Calculated properties

formula & system & method & remark & result \\
\hline
La,Nb-codoped polar orthorhombic HfO$_{2}$ (Pca2₁) with 6.25% La and 6.25% Nb on the cation sites & (001) film at +2% biaxial strain, one quasi-random Hf28La2Nb2O64 cell & r2SCAN+rVV10 & - & mean Born charge of lanthanum 4.30 e; mean Born charge of hafnium 5.23 e; mean Born charge of niobium 6.12 e; mean Born charge of oxygen -2.61 e \\
yttrium- and titanium-doped Pca2_1 HfO$_{2}$ with the two dopants on 12.5% and 6.25% of the cation sites respectively and 3.12% of the O sites vacant for charge compensation & stress-free, one quasi-random Hf26Y4Ti2O62 cell & r2SCAN+rVV10 & the polar phase is strongly distorted & effective coordination number (ECN) of O 3.3; mean bond length of oxygen atoms 2.125 Å \\